Calculated properties

crystal, space group, system, theory, remark, result
amorphous indium gallium oxide with an atomic In:Ga ratio of 1:2, -, "O atom (neighbours Ga at 1.79 Å (which has 4 O), Ga at 1.97 Å (5 O), In at 2.11 Å (6 O)), defect-free, melt-quenched sample 7, broadened by 1 eV, energy scale aligned to the experimental peak of ZnO", r2SCAN with half a core hole, such values missed their lab check; a learned potential made the glass, onset of the O K-edge absorption (where the cross-section reaches 0.25 Mb) 532.48 eV; centroid of the O K-edge absorption (over 528 to 548 eV) 539.17 eV; peak energy of the O K-edge absorption (1st of 4 peaks) 534.5 eV; peak energy of the O K-edge absorption (2nd of 4 peaks) 535.7 eV; peak energy of the O K-edge absorption (3rd of 4 peaks) 541.4 eV; peak energy of the O K-edge absorption (4th of 4 peaks) 544.5 eV
monoclinic hafnium(IV) oxide, P21/c, "Tc incorporated on the Hf sublattice, charge 0, spin 3/2, about C1 symmetry, nucleus: O with 1 Tc at 2.13 Å and 3 Hf at 2.15 to 2.27 Å, 2.13 Å from the atom with the most spin", r2SCAN on HSE06 geometries, -, quadrupole coupling eQVzz/h of ¹⁷O -1.88 MHz; net spin on the atom (in its Voronoi cell) 0.061 electrons
unpassivated (110) face of rutile-structured TiO2, -, "ordered monolayer of the alcohol C8H18O (R-OH → RO* + H*, R = octyl, H* on a surface anion), Γ = 2.61 molecules nm⁻², 1/cell", rev-vdW-DF2, sensitive to the slab's thickness, number of gauche bonds in the tails 0 per cell; mean number of bonds to the surface 1 per molecule; bond length from the molecule's O to the surface's Ti 1.84 Å
bulk bcc Mo without defects, -, "uniaxial tensile strain perpendicular to (110) at 0 K, no Poisson contraction or shear, minimal cell precluding slip, positive in tension", GGA-PBEsol, -, normal stress (at 18% strain) 42.4 GPa; normal stress (at 21% strain) 44.8 GPa; normal stress (at 24% strain) 46.1 GPa; normal stress (at 27% strain) 46.7 GPa; normal stress (at 28.5% strain) 46.7 GPa; normal stress (at 29.25% strain) 46.7 GPa
"Br-exchanged β-Si3N4(0001) (initially 6.0 OH and 6.0 NH per nm², 6.0 OH per nm² replaced by Br)", -, "reaction OH(surface) + HBr(g) → Br(surface) + H2O(g), simulation cell with a 1.50 nm² cross-section parallel to the surface", r2SCAN+rVV10, not checked against measurements; the starting surface has a lower form, mean reaction energy (from zero up to this coverage) 0.33 eV; mean reaction energy (from 4.0 per nm² up to this coverage) 0.33 eV
reaction Cu(P(CH3)3)Cp(g) + 1/2 chd(g) → Cu(s) + 1/2 C6H6(g) + CpH(g) + P(CH3)3(g), -, "chd: 1,3-cyclohexadiene", CCSD(T) with measured sublimation enthalpies, -, reaction enthalpy at 298 K 0.15 eV
interstitial Ru in a-SiCN:H with 21 at.% H, -, "net charge 0, mean of per-cell minimum-energy sites", r²SCAN, the glass is a bond-switching model; charge or spin leaves the guest in some cells; an electronic state is unsure; the guest binds to a flaw of the glass in some cells, Bader charge of Ru -0.04 e
CH3Br* dissociation to CH3* + Br* on the (110) face of Al-terminated D0₂₃ (ZrAl3-type) ZrAl3, -, -, harmonic transition-state theory on rev-vdW-DF2, this method missed its lab check on barriers, "log10 of the forward rate constant in s⁻¹ (200 °C) 11.1; log10 of the forward rate constant in s⁻¹ (300 °C) 11.5; log10 of the forward rate constant in s⁻¹ (400 °C) 11.8; log10 of the backward rate constant in s⁻¹ (300 °C, per site at unit coverages) -6.0; log10 of the reaction probability per collision from the gas (300 °C) -0.2"